transition-state theory on r2SCAN+rVV10 gives the reaction Ru(tmm)(CO)3 → Ru(tmm)(CO)2* + CO* (Ru(tmm)(CO)3 = tricarbonyl(trimethylenemethane)ruthenium) at a full inhibitor layer of butylamine (bound by BuNH2 → C4H10N* + ½ H2; 2.5 per nm²) on bare Ru(0001) (1.57 nm² cell, gas at 10 Pa) (remark: not checked against measurements; from a constrained structure, not a true saddle; the inhibitors move aside, over an unknown barrier; the rate leaves out the wait in a deeper state, so may be far too fast; the top may be a constrained point on the way into the layer; with estimated vibrations) a log10 of the prefactor of the reaction from the adsorbed state in s⁻¹ at 250 °C of 12.8 and a log10[k(250 °C)/s⁻¹] for the adsorbed precursor state reacting of 4.8.
DFT (r2SCAN) predicts that an O atom (bonded to 1 In and 2 Ga; 2.51 Å from the defect) at an O vacancy holding one H (charge -1; as H on metal; the missing O was bonded to 2 In, 1 Ga and 1 Zn; nearest metals Zn at 1.8 Å, In at 1.8 Å, Ga at 1.9 Å, In at 2.7 Å and Ga at 3.3 Å) in amorphous InGaZnO4 (cooled at 270 K/ps) (remark: not checked against measurements; a learned potential made the glass; it may ionize in a larger cell; metals trap two of the electrons, and in HSE06 such forms are almost never as stable as charge +1; includes a lasting rearrangement of the glass; without the cell's charged background, about 0.2 eV higher per unit of positive charge; with the core hole its sign may differ) has an initial-state contribution to the O 1s binding energy shift from the average over O atoms in the defect-free film of 0.03 eV and an O 1s BE shift (initial state only, same atom, defective minus pristine) of -0.15 eV.
HSE06 (relaxed in HSE06) predicts that Cl on O's site in amorphous In-Ga-Zn oxide (In:Ga:Zn = 2:3:1) (at an O site originally bonded to Ga at 1.84 Å, Ga at 1.85 Å, In at 2.16 Å) (remark: a learned potential made the glass; not checked against measurements; one site in one model) has an energy change on filling the oxygen vacancy from ½Cl₂ (charge 0 before and +1 after, Fermi level at the conduction band edge, negative if favourable) of -1.80 eV and an energy change on filling the oxygen vacancy from ½Cl₂ (charge +2 before and +1 after, Fermi level at the conduction band edge, negative if favourable) of -2.30 eV.
HSE06 + Boltzmann transport with a constant mean free path gives Hf₂Cd (I4/mmm, tetragonal) (r2SCAN-relaxed structure) (remark: the same calculation in r2SCAN missed its lab check) a 1/(e·abs(mean RH)) at 295 K of 1.02 ×10²² cm⁻³ and a Hall mobility per nm of mean free path at 295 K of 2.97 cm²/Vs.
DD-PBE0 on HSE06 geometries predicts that substitutional Cu on the Ga site (Cu(Ga)) in GaN (charge +1, spin 3/2, about C3v symmetry, nucleus: Ga with 4 N at 1.93 to 1.98 Å, 3.2 Å from the atom with the most spin, mean of 3 alike) has a ⁶⁹Ga quadrupole coupling constant of 12.6 MHz and a ∫(ρ↑ − ρ↓) dV over the atom's Voronoi cell of 0.002 electrons.
r2SCAN-D4/SMD//B3LYP-D4 predicts that the aqueous cleavage of the Si-Si bond of SiH2F-SiH3 (a cluster model of silicon) by HF2⁻ (3 further explicit waters, etchant at 1 mol/L, associative path) (remark: this method missed its lab check; no saddle was found, so a constrained structure stands in for it) has a relative Gibbs energy of TS1 (Si-F formation, 25 °C, separated reactants taken as zero) of 28.5 kJ/mol.
DD-r2SCAN predicts that Cu on In's site in zinc-blende InP (F-43m) (in its lowest form at each charge) has a principal value of the isotropic elastic dipole tensor, P, for q = -2 and EF = E_VBM (positive = expansive) of -7.5 eV.
ωB97M-V without VV10//ωB97X-D3(BJ) gives gaseous Ta(vinyl)F4 (name: tetrafluoro(vinyl)tantalum) (remark: not checked against measurements) an isotropic static electronic polarizability of 9.86 Å3.
ωB97X-D3(BJ) gives gaseous Si(vinyl)F3 (name: trifluoro(vinyl)silane) a ZPVE of 1.433 eV.
ωB97X-D3(BJ) gives gaseous SH(OEt) (name: ethoxohydridosulfur) a r(S-H) (center to ligand) of 1.348 Å, a S-O internuclear distance of 1.646 Å and a θ(H–S–O) of 99 °.
r2SCAN+rVV10 gives a wurtzite AlN(0001) thin-film capacitor with its top and bottom Pd(111) electrodes shorted together (8 cation planes thick, fcc Pd strained to fit the film, abrupt single-domain model, at the interface that the polarization points toward) (remark: not checked against measurements) an interlayer spacing between the last cation layer of the film and the first electrode layer of 2.29 Å, a vertical buckling in the electrode's terminating layer at the interface of 0.12 Å, an areal charge density σ of the nearer electrode half from Bader analysis of -6.36 e/nm², an average net charge on the film's outermost nitrogen atoms from Bader analysis of -2.35 e and a z(outermost N) − z(outermost cations) in the film (z pointing outward) of -0.62 Å.
r2SCAN on r2SCAN+rVV10 geometries predicts that a freestanding (101)-oriented tetragonal ZrO₂ (P42/nmc) thin film with a thickness of 8 cation layers (hkl relative to a 3.6 Å × 3.6 Å × 5.2 Å cell, unpassivated) (remark: not checked against measurements) has a surface energy (mean of both faces) of 1.2 J m⁻², an excess energy over the monoclinic bulk crystal (space group P21/c) of 299.6 meV per cation, an E_rel of the parent crystal (reference: bulk monoclinic P21/c) of 79.8 meV per cation and an absolute vacuum-level difference between the two surfaces of 0.00 eV.
transition-state theory on r2SCAN-D4//PBE0-D3(BJ) predicts that the gas-phase reaction Ta(OtBu)5 + NH3 → Ta(NH2)(OtBu)4 + tBuOH (remark: not checked against measurements; the saddle lies below the separated products; the barrier from the reactants' complex may be much higher) has a decadic logarithm of the rate per molecule (s⁻¹) at T = 200 °C with 100 Pa of the co-reactant of -0.1, a decadic logarithm of the rate per molecule (s⁻¹) at T = 300 °C with 100 Pa of the co-reactant of 0.2 and a decadic logarithm of the rate per molecule (s⁻¹) at T = 400 °C with 100 Pa of the co-reactant of 0.4.
CCSD(T)//ωB97X-D3(BJ) predicts that the gas-phase bond fission of VO₂F yielding VOF + O (remark: not checked against measurements; some of this molecule's thresholds have a large triples correction) has a bond dissociation energy at 0 K of 5.93 eV.
r2SCAN+rVV10 gives FC6H4NH2 adsorbed on amorphous SiO2 with 4.1 OH per nm² (1.45 nm² cell) (remark: one patch of a glass that a learned potential made; the slab has a lower form) a d_min(N_molecule–H_surface) of 1.61 Å, a d_min(H_molecule–O_surface) of 2.14 Å and a total Bader charge of the adsorbed molecule of 0.09 e.
LAK on r2SCAN geometries gives a Ga atom (bonded to 5 O at 1.83 to 2.14 Å) in non-crystalline In–Ga–Zn oxide with [In]:[Ga]:[Zn] = 1:2:1 (pristine, quenched model 3) (remark: such values missed their lab check; a learned potential made the glass) a C_Q(⁷¹Ga) of -25.6 MHz.